Q: What does SCAN give for ordered Hf0.75Ti0.25N (P4/mmm, tetragonal)?
A: The near-Fermi-level density of states (DOS, window half-width ≈ 0.2 eV) is 0.343 states/eV per atom.

Task: estimate the MS-B86bl result for HfTiZnIn (P4mm) (-1.2% biaxial strain in the (001) plane).
Answer: near-Fermi-level density of states (DOS, window half-width ≈ 0.2 eV) 0.944 states/eV per atom, mean Fermi velocity ⟨vF⟩ 2.851 10⁵ m/s, E_strained − E_unstrained 1.646 meV per atom and average in-plane stress (tensile positive) -1.655 GPa

Task: estimate the LDA result for Sc2GeS (R-3m, rhombohedral).
Answer: near-Fermi-level density of states (DOS, window half-width ≈ 0.2 eV) 0.345 states/eV per atom and mean Fermi velocity ⟨vF⟩ 4.108 10⁵ m/s

Q: What does r²SCAN give for the Pd-Rh-Zn compound PdRh2Zn (I-4m2, tetragonal)?
A: The near-Fermi-level density of states (DOS, window half-width ≈ 0.2 eV) is 0.986 states/eV per atom, the mean Fermi velocity ⟨vF⟩ is 2.334 10⁵ m/s, the Drude plasma frequency for light polarized along c is 2.547 eV, the direction-averaged resistivity scaling figure of merit (ρ0λ) is 12.53 10⁻¹⁶ Ω m² and the (ρλ)_ab is 10.28 10⁻¹⁶ Ω m².

Q: What does LDA give for the Nb-Ru-In compound Nb2Ru3In (P4/mmm, tetragonal)?
A: The near-Fermi-level density of states (DOS, window half-width ≈ 0.2 eV) is 0.850 states/eV per atom.

Q: What does r²SCAN give for the Mg-Gd-Cu compound MgGdCu2 (Fm-3m, cubic)?
A: The near-Fermi-level density of states (DOS, window half-width ≈ 0.2 eV) is 0.622 states/eV per atom, the mean Fermi velocity ⟨vF⟩ is 5.081 10⁵ m/s, the spin polarization around the Fermi energy is -0.89 %, the G_Hill is 22.56 GPa, the VRH Young's modulus is 61.28 GPa and the elastic modulus C11 is 104.3 GPa.

Task: estimate the optB86b-vdW result for Zr4CN (Cmmm) (+2% biaxial strain in the (010) plane, other dimensions held).
Answer: near-Fermi-level density of states (DOS, window half-width ≈ 0.2 eV) 0.635 states/eV per atom, E_strained − E_unstrained 15.84 meV per atom and average in-plane stress (tensile positive) 7.640 GPa

Q: What does HSE06 give for FeCo2Ga (Fm-3m) (+2.4% biaxial strain in the (001) plane, other dimensions held)?
A: The near-Fermi-level density of states (DOS, window half-width ≈ 0.2 eV) is 0.563 states/eV per atom, the spin polarization around the Fermi energy is -58.27 %, the maximum site-projected spin moment is 3.303 μB, the E_strained − E_unstrained is 11.40 meV per atom and the average in-plane stress (tensile positive) is 5.914 GPa.

Task: estimate the LAK result for the Al-W-Mo compound AlW2Mo5 (I4/mmm, tetragonal).
Answer: near-Fermi-level density of states (DOS, window half-width ≈ 0.2 eV) 0.651 states/eV per atom

Task: estimate the rev-vdW-DF2 result for the Pt-Pd compound PtPd2 (Cmcm, orthorhombic) (uniaxial strain ∥ [001]: -3%).
Answer: near-Fermi-level density of states (DOS, window half-width ≈ 0.2 eV) 1.921 states/eV per atom, E_strained − E_unstrained 3.507 meV per atom and uniaxial stress σ (positive in tension) -2.532 GPa

Q: What does WC give for calcium aluminum fluoride (CaAlF6) (Fm-3m, cubic)?
A: The near-Fermi-level density of states (DOS, window half-width ≈ 0.2 eV) is 1.392 states/eV per atom.

Task: estimate the HSE12s result for Mn2Fe3 (Fmmm) (at 12 GPa) (remark: doubtful: it relaxed to a cell whose proportions differ from the given one's by over 8%).
Answer: near-Fermi-level density of states (DOS, window half-width ≈ 0.2 eV) 0.401 states/eV per atom, spin polarization around the Fermi energy -42.42 % and maximum site-projected spin moment 4.214 μB